1. tetragonal silver gallium disulfide: revPBE+D3 elastic constant C33 73.5 GPa, elastic constant C44 5.2 GPa, elastic constant C66 29.6 GPa; vs experimental value: C33 75.8 GPa (tetragonal, single crystal, 298 K), C44 24.1 GPa (tetragonal, single crystal, 298 K), C66 30.8 GPa (tetragonal, single crystal, 298 K)
2. lutetium sesquioxide [Ia3̄]: PBE0 elastic constant C33 245 GPa, elastic constant C44 83.7 GPa, elastic constant C66 83.7 GPa